DFT results

At the GGA-PBEsol level, orthorhombic ZrGeO4 (zirconium germanate) (Cmmm, #65) shows an effective mass of electrons of 0.37 m0.
At the PBE+D3(BJ) level, monoclinic BiCdO2Cl (P21/m, #11) (uniaxial [001] strain of +1%) shows an effective mass of electrons of 0.67 m0.
According to r²SCAN, MgZnIn4O8 (F-43m) has an effective mass of electrons of 0.23 m0.
According to GGA-PBE, orthorhombic Ti2ZrPb3O9 (Pmm2, #25) (under biaxial strain of -1% in the (001) plane) (remark: doubtful: it relaxed to a cell whose proportions differ from the given one's by over 8%) has an effective mass of electrons of 1.33 m0.
According to GGA-PBEsol, monoclinic Li2AgNaH8N4 (C2, #5) (ε = +3.6% along [001], all other strain components zero) has an effective mass of electrons of 0.57 m0.
At the GGA-PBE level, rhombohedral ZrSi7C8 (R3m, #160) shows an effective mass of electrons of 0.86 m0.
According to GGA-PBEsol, In2Ga5AlN8 (Cm) has an effective mass of electrons of 0.14 m0.
At the PBE+D3 level, tetragonal Pb3CdO4 (P4mm, #99) shows an effective mass of electrons of 0.48 m0.
According to GGA-PBEsol, rhombohedral ordered OsGe0.25Si0.75 (R3, #146) has an effective mass of electrons of 1.70 m0.
At the GGA-PBEsol level, rhombohedral InCdScO4 (R3m, #160) shows an effective mass of electrons of 0.24 m0.
In the lab, unstrained SiC (phase not stated) shows an electron mass of 0.6 m_e (mean value). According to GGA-PBEsol, 21R-silicon carbide (R3m, #160) (uniaxial [0001] strain of +1.5%) has an effective mass of electrons of 0.51 m0.
Experimentally, CdS (P63mc) at ambient pressure has an electron mass of 0.21 m_e (average weighted mass). At the LDA level, zinc blende cadmium sulfide (F-43m, #216) (pressurized to 4 GPa) shows an effective mass of electrons of 0.13 m0.